When the (110) surface of RhPt2Al3 (space group P4/mmm) (8.2 Å film) is calculated with v2-sregTM, the vacuum work function is 4.94 eV. When the (001) facet of orthorhombic scandium copper silicide (ScCu2Si) (space group Cmcm, #63) (12.6 Å film) is calculated with DFT (PBEsol), the vacuum work function is 4.12 eV. When the (100) surface of BaMgAu2Zn (space group I-4m2) (8.7 Å film) is calculated with HISS, the vacuum work function is 3.33 eV. When a (11-20) film of intermetallic W2Al (about 13 Å thick ({110} on the underlying cubic axes), with Pt for the outermost Al) is calculated with hybrid DFT (HSE06), the vacuum work function is 5.14 eV.